DFT results

According to r²SCAN, Sr3NiNb2O9 [P-3m1] (remark: doubtful) has a hole mass (harmonic mean over directions) of 1.027 m_e.
According to r²SCAN, Pb7S3Se3Te [R3m] has a hole mass (harmonic mean over directions) of 0.163 m_e.
According to vdW-DF-C09, TiRuAl2 [F-43m] (+0.75% biaxial strain in the (111) plane) has a hole mass (harmonic mean over directions) of 0.605 m_e.
At the rVV10 level, C16H8F4I2N2O2 [P-1, triclinic] shows a hole mass (harmonic mean over directions) of 1.468 m_e.
According to GGA-PBEsol, Pb5STe4 [R-3m, rhombohedral] has a hole mass (harmonic mean over directions) of 0.109 m_e.
At the WC level, Ga2CuAgO4 [P-6m2, hexagonal] (remark: doubtful) shows a hole mass (harmonic mean over directions) of 4.996 m_e.
According to LDA+SOC, a 2D slab of Al2SeS has a hole mass (harmonic mean over directions) of 2.452 m_e.
At the r2SCAN+D3(BJ) level, SeO [Ama2, orthorhombic] shows a hole mass (harmonic mean over directions) of 0.630 m_e.
According to optB88-vdW, RbKHgTe [F-43m, cubic] has a hole mass (harmonic mean over directions) of 0.590 m_e, a shear modulus (Hill average) of 10.50 GPa, a Young's modulus (Hill average) of 26.61 GPa, an elastic constant C11 of 29.77 GPa and an elastic constant C12 of 13.65 GPa.
According to r²SCAN, Mg5HgO6 [C2/m, monoclinic] has a hole mass (harmonic mean over directions) of 1.173 m_e.
According to GGA-PBEsol, SnB2O3F2 [P31m, trigonal] has a hole mass (harmonic mean over directions) of 1.487 m_e, a shear modulus (Hill average) of 48.10 GPa, a Young's modulus (Hill average) of 115.6 GPa, an elastic constant C11 of 229.8 GPa and an elastic constant C12 of 62.32 GPa.
At the LDA level, ScPS4 [P-1] (-2.25% biaxial strain in the (001) plane) shows a hole mass (harmonic mean over directions) of 1.146 m_e.
At the MVS level, RaCaScPO6 [F-43m, cubic] (remark: doubtful) shows a hole mass (harmonic mean over directions) of 1.569 m_e.
At the GGA-PBEsol level, Cs3Na6SbAs2O12 [I222, orthorhombic] (under +1.5% shear between [010] and [001]) (remark: doubtful) shows a hole mass (harmonic mean over directions) of 2.132 m_e.
According to GGA-PBEsol, Cd2Be3Te5 [I-4m2, tetragonal] has a hole mass (harmonic mean over directions) of 0.258 m_e.
At the r²SCAN level, W3MoO12 [Pmmm, orthorhombic] ((010) in-plane biaxial strain of +1.6%, no out-of-plane cell relaxation) (remark: doubtful) shows a hole mass (harmonic mean over directions) of 1.724 m_e.
According to r²SCAN, Sr2Zr3O8 [C2/m, monoclinic] (pressurized to 8 GPa) has a hole mass (harmonic mean over directions) of 2.040 m_e.
At the r2SCAN+D3(BJ) level, BiOF [R-3m, rhombohedral] (under +4.5% shear between [1-100] and [0001]) (remark: doubtful) shows a hole mass (harmonic mean over directions) of 1.674 m_e.
According to GGA-PBEsol, Ga2SiGeO6 [P31m, trigonal] (pressurized to 12 GPa) has a hole mass (harmonic mean over directions) of 0.909 m_e.
According to r2SCAN+D3(BJ), Bi4Sb2Se3 [P-3m1, trigonal] has a hole mass (harmonic mean over directions) of 0.163 m_e.
According to r²SCAN, TiSnPt2S8 [C2/m, monoclinic] (+1.6% [001] uniaxial strain) (remark: doubtful) has a hole mass (harmonic mean over directions) of 0.906 m_e.
According to rev-vdW-DF2, B2PN [Pm] has a hole mass (harmonic mean over directions) of 1.281 m_e and an energy relative to the Amm2 order of 9.197 meV/atom.
At the r²SCAN level, In6GaP4As3 [R3m, rhombohedral] shows a hole mass (harmonic mean over directions) of 0.111 m_e.
At the GGA-PBEsol level, MgAl2O4 [Cmce] (remark: doubtful) shows a hole mass (harmonic mean over directions) of 1.671 m_e.